Simulation summary

Calculations on a Si atom (bonded to 3 O at 1.62 to 1.64 Å and 1 Si at 2.42 Å; 1.2 Å from the defect's centre; 3.2 Å into the amorphous SiO2 from the interface) at an O vacancy (charge 0; 2.6 Å into the amorphous SiO2 from the interface) in a stack of SiO2 on Si(001) under 1.5% biaxial tension with HSE06 ΔSCF (remark: atoms' shifts narrowly missed their lab check; one small model of the interface; the frozen core made Si's shifts 12% too large in test molecules) yield a Si 2p core-level shift relative to the same atom in the defect-free structure of -0.74 eV.